| compound | space group | system | theory | remark | result |
|---|---|---|---|---|---|
| bare α-Al2O3(0001) | - | N atom (bonded to C and Ta) of intact adsorbed Ta(NtBu)(NEt2)3, coverage 0.73 per nm² | r2SCAN ΔSCF on r2SCAN+rVV10 geometries | its lab check passed, but had no case like this; partly dissociated, with a bond stretched by over 18% | core-level N 1s binding energy (from the vacuum level of the adsorbate-free surface, calibrated to one measured line) 402.25 eV |
| 3C-silicon carbide | No. 216 | Si interstitial, 3C polytype, charge +2, spin 1, about C3v symmetry, nucleus: C with 4 Si at 1.87 to 1.91 Å, 4.74 Å from the atom with the most spin, mean of 6 alike | hybrid DFT (HSE06) | the ground state is unsure; the cell is far too small for this state | isotropic ¹³C hyperfine coupling a 9.16 MHz; axial ¹³C hyperfine coupling b (A∥ = a + 2b) 0.05 MHz; net spin on the atom (in its Voronoi cell) 0.005 electrons; net s spin on the atom (in its PAW sphere) 0.002 electrons; net p spin on the atom (in its PAW sphere) -0.002 electrons |
| ordered Hf$_{0.5}$Zr$_{0.5}$O$_2$ | No. 7 | W on the Hf site neighboring C on the O site, polar orthorhombic phase, Hf and Zr in alternate (001) planes, charge +1, spin 1/2, on the O site with 2 Hf and 1 Zr at a mean 2.11 Å, about C1 symmetry, nucleus: Zr with 6 O at 2.03 to 2.26 Å and 1 C at 2.36 Å, 2.36 Å from the atom with the most spin | r2SCAN on HSE06 geometries | not checked against measurements; this charge is never the stable one | quadrupole coupling eQVzz/h of ⁹¹Zr -28.0 MHz |
| Ga-Zn-O in the amorphous phase (Ga:Zn at. ratio 1:5) | - | O atom (bonded to 4 Zn; 3.96 Å from the defect) at an O vacancy (charge 0; the missing O was bonded to 2 Ga and 1 Zn; nearest metals Ga at 1.3 Å, Ga at 1.5 Å, Zn at 2.6 Å, Zn at 3.1 Å and Zn at 3.1 Å) | LAK on r2SCAN geometries | such values missed their lab check; a learned potential made the glass | quadrupole coupling C_Q of ¹⁷O 1.15 MHz |
| a shorted capacitor of polar (Pca21) ZrO2 (001) between Ti-ended TiN(111) electrodes | - | 8 cation planes thick, rock-salt TiN strained to fit the film, abrupt single-domain model, polarization counted from cubic fluorite, with 1 O removed for each outermost cation at its top interface, polarized toward the top interface | PBEsol on r2SCAN+rVV10 geometries | not checked against measurements; the film became distorted at an interface; includes any change in the interface's reconstruction | energy change from the stoichiometric interface (relative to O2 at 0 K, uncorrected) 5.23 eV per O removed |
| α-cristobalite SiO$_2$(101) with a single-silanol density of 4.9 nm⁻² | - | band of the bend of OH bonded to Si (mixed with the Si-O stretch of OH bonded to Si; motion of the slab's own bonds; 3 modes per cell) at the reacting site before the step O-H* + Hf(OMe)4 → O-Hf(OMe)3* + MeOH, 1.6 nm² cell | rev-vdW-DF2 | not checked against measurements | infrared intensity (per cell, field normal to the surface) 40 km/mol |
| rutile TiO2 with 2 Al for Ti and 1 O vacancy in 8 formula units | - | lowest arrangement found, (001) film clamped to the lattice of RuO2, space group Cm, the ideal rutile cell's axes a ≤ b | r2SCAN+rVV10 | not checked against measurements; the film keeps a shear from its dopants' order; undoped rutile TiO2 comes out much too soft; includes local shifts around the defects | ionic polarization from formal charges 11.2 μC/cm² |
| zinc-blende gallium phosphide | - | O on the P site neighboring Mg on the Ga site, charge -1, Cs symmetry, local vibrational mode: the 3rd highest of 3, in a phonon gap | DFT (r2SCAN) | - | share of the mode's kinetic energy (on the defect's Mg) 0.20; share of the mode's kinetic energy (on a Ga 1.94 Å from the defect's O, the higher in share of 2 such) 0.10; share of the mode's kinetic energy (on a Ga 1.94 Å from the defect's O, the lower in share of 2 such) 0.10; share of the mode's kinetic energy (on a P 2.55 Å from the defect's Mg, the higher in share of 2 such) 0.10; share of the mode's kinetic energy (on a P 2.55 Å from the defect's Mg, the lower in share of 2 such) 0.10; share of the mode's kinetic energy (on the defect's O) 0.05 |
| FE Hf$_{0.5}$Zr$_{0.5}$O$_2$(111) (Pca2_1) between (111)-oriented rhodium plates with no voltage across them | - | 6 cation planes thick, ordered alloy, fcc Rh strained to fit the film, abrupt single-domain model, polarization counted from cubic fluorite, with 1 O removed for each outermost cation at its top interface, polarized away from the top interface | r2SCAN+rVV10 | not checked against measurements; includes any change in the interface's reconstruction | energy change from the stoichiometric interface (relative to O2 at 0 K, uncorrected) 3.73 eV per O removed |
| Pt(1,5-cyclooctadiene)* + O* → Pt* + cyclo[CH(O)CH$_2$CH$_2$CHCHCH$_2$CH$_2$CH]* on the Pt(111) surface | - | cod: 1,5-cyclooctadiene | optB88-vdW//rev-vdW-DF2 | this method puts whole depositions too far uphill | reaction energy (each species adsorbed separately) 1.41 eV |
| OH-terminated m-ZrO$_2$($\bar{1}$11) (4.5 bridging OH nm⁻²) | - | Cl atom (in Cl4Ta; bonded to Ta, and to Zr of the surface; accepting an H bond from O; Cl-Ta 2.63 Å, Cl-surface Zr 2.75 Å) of the adsorbed product of the step O-H* + TaCl5 → O-TaCl4* + HCl, coverage 0.75 per nm² | r2SCAN ΔSCF on r2SCAN+rVV10 geometries | its lab check passed, but had no case like this; the product may have lower forms | core-level Cl 2p3/2 binding energy (from the vacuum level of the adsorbate-free surface, calibrated to one measured line) 203.10 eV |
| diamond cubic silicon | - | interstitial C neighboring substitutional Sb, net spin 1 μB at charge 0 and 0 μB at charge -1 | hybrid DFT (HSE06) | such values missed their lab check | emission width at 0 K (hole capture at charge -1) 0.11 eV |
| p(2×2) asymmetric-dimer phase of clean Si$_{0.5}$Ge$_{0.5}$(100) | - | surface Si atom (bonded to 3 Ge, and to N of the adsorbate; 0.4 Å below the adsorbate-free surface's top heavy atom) beside reacted HfCp(NMe2)3 (split into C9H17HfN2 (on Ge) and C2H6N (on Si)), coverage 0.82 per nm² | PBEsol ΔSCF on r2SCAN+rVV10 geometries | its lab check passed, but had no case like this; one random arrangement of the alloy; other products may be lower | core-level Si 2p3/2 binding energy (from the vacuum level of the adsorbate-free surface, calibrated to one measured line) 104.61 eV; core-level Si 2p3/2 binding-energy shift (relative to the substrate's own line) 0.31 eV |
| amorphous-phase HfOF$_2$ | - | ligand transfer F* + HCl → Cl* + HF, which hands Cl to a top Hf atom (originally bonded to 6 F), 1.39 nm² cell | r2SCAN+rVV10 | one site of one small amorphous model | zero-point correction to the activation barrier (from the adsorbed state) -0.05 eV; zero-point correction to the transition-state energy (relative to the separated reactants) 0.01 eV; zero-point correction to the adsorption energy before reaction 0.06 eV; zero-point correction to the reaction energy (from the separated reactants to the separated products) 0.05 eV |
| Ir(CH2CHCHCH2)Cp/H$_2$O thermal ALD process for Ir on Ir(100) | - | doses: 10 Pa for 2 s then 100 Pa for 10 s, with 5 s purges | a mean-field microkinetic model on optB88-vdW//rev-vdW-DF2 (worse than guessing on published processes) | this model missed its lab check; the model has no sink for the precursor's carbon, so any that stays limits growth; no growth of Ir, with solid C favoured; that may be false, as this functional puts deposition too far uphill | net Ir growth per cycle (100 °C) 0.00 atoms/nm² |
| Cu(dmap) adsorbed on Al-terminated θ-CuAl2(001) precovered with 10.9 O per nm² | - | 1.83 nm² cell, dmap: 1-dimethylamino-2-propoxide | RPBE//rev-vdW-DF2 | the same calculation in rev-vdW-DF2 missed its lab check on clean surfaces; the surface itself rearranges; the layer rearranges into a lower form than its reference | formation energy (against Cu(s), CH4(g), H2O(g), NH3(g) and H2(g)) 4.88 eV |